DFT results

According to MS-PBEl, the (110) NiO₂F surface (space group C222₁) (slab thickness = 11.9 Å) has a total magnetic moment per atom of 0.25 μB/atom.
At the DFT-PBEsol level, Sc3Mn2IrSn2Ge (space group Pm) shows a total magnetic moment per atom of 0.64 μB/atom.
At the DFT (LDA) level, the (110) surface of VCo2Ga (space group Fm-3m) (4.0 Å film) shows a total magnetic moment per atom of 0.00 μB/atom.
At the DFT (r2SCAN) level, Mn4CoCu7Al4 (space group P-43m) shows a total magnetic moment per atom of 1.01 μB/atom.
At the hybrid DFT (HSE06) level, Sc₄Mn₄Si₃Ge (space group Pm) shows a total magnetic moment per atom of 1.29 μB/atom.
According to DFT-PBEsol, the (100) V₂Ni₃ surface (space group Cmcm) (slab thickness = 6.3 Å) has a total magnetic moment per atom of 0.52 μB/atom.
According to DFT (r2SCAN), the (112̄0) La₂ZnVO₆ surface (space group R3̄) (slab thickness = 11.1 Å) has a total magnetic moment per atom of 0.10 μB/atom.
At the DFT (r2SCAN) level, HfMn2 (space group P63/mmc) (remark: doubtful) shows a total magnetic moment per atom of 0.68 μB/atom.
At the DFT-PBEsol level, a (100) film of Sr₂Ni₃ (~8 Å thick, outermost Sr replaced by Eu) shows a total magnetic moment per atom of 1.25 μB/atom.
According to DFT-PBEsol, Mn₃Fe₅Co (space group Imm2) has a total magnetic moment per atom of 1.75 μB/atom.
At the WC level, a (0001) film of EuHg₃ (≈8-Å-thick layer) (remark: not the ground state) shows a total magnetic moment per atom of 1.82 μB/atom.
At the vdW-DF-cx level, Sc₃Mn₂IrGe₃ (space group Amm2) shows a total magnetic moment per atom of 0.64 μB/atom.